Computed values

## Al4AgAu3La2 in C222, #21, point defect Pb(Al) (site 2 of 3), sublattice concentration 1/12
r2SCAN+SOC results
ΔE_sub: 1.1 eV

## La3O8 in P-31m
r²SCAN results
average DOS within approximately ±0.4 eV of the Fermi level: 1.554 states/eV per atom

## LuPd2Au2 in C2/m
r2SCAN+SOC results
remark: doubtful: it includes the strain energy of another functional's geometry
E_f: -0.7 eV atom⁻¹

## orthorhombic GeS in Pnma, sheet, 4 layers
r2SCAN+rVV10 results
energy of cleavage: 0.5 J m-2

## ordered CsNa0.5Li0.5Te0.5Se0.5 in I2_12_12_1, #24
DFT-LDA results
cell volume per atom: 32 A^3/atom

## LiNbWO6 in P-421m, (100) surface, 9.4 Å film
optB88-vdW results
CBM depth below vacuum: 4.8 eV

## TaY4N5 in I4, #79, point defect O(N) (6-fold site), sublattice concentration 1/20
MACE-MPA-0 (machine-learned potential) results
ΔE_sub: -2.3 eV

## Nb2WMoSe8 in P-6m2
rev-vdW-DF2 results
average DOS within approximately ±0.4 eV of the Fermi level: 0.418 states/eV per atom

## Sn2Si5Ge7 in P1, As substituting for Ge (site 2 of 7), 1 in 14
GGA-PBEsol results
remark: doubtful
ΔE_sub: 0.3 eV

## Ti4N in Pm-3m
GGA-PBEsol results
average DOS within approximately ±0.4 eV of the Fermi level: 0.984 states/eV per atom
polycrystalline shear modulus in the Voigt-Reuss-Hill approximation: 90.33 GPa
Young's modulus E in the Hill approximation: 230.3 GPa
C11: 281.9 GPa
C12: 114.9 GPa
C44: 95.20 GPa

## ordered W0.5Mo0.5Se0.5Te1.5, point defect Bi(Te) (site 1 of 3) in a sheet, sublattice concentration 1/18
WC results
remark: doubtful: it includes the strain energy of another functional's geometry
ΔE_sub: 1.6 eV

## Cs2CaCl2I2 in I4/mmm, Se substituting for I, 1 in 10
SevenNet-0 (machine-learned potential) results
ΔE_sub: 1.7 eV